Calculated properties

At the DFT-PBEsol level, SnGaTi4 in P-6m2 shows a formation enthalpy of -0.39 eV per atom.